{"formula": "clean TiN(100)", "case": "surface Ti atom (bonded to 5 N, and to N of the adsorbate; level with the adsorbate-free surface's top heavy atom; one of 2 alike) beside intact adsorbed Zr(NMe2)4, adsorbate coverage of 0.86 per nm²", "xc": "RPBE ΔSCF on r²SCAN+rVV10 geometries", "remark": "its lab check passed, but had no case like this; its calibration, in a metal, may not carry over", "Ti 2p3/2 BE (vs. E_F, one-point calibration to experiment) [eV]": 454.90}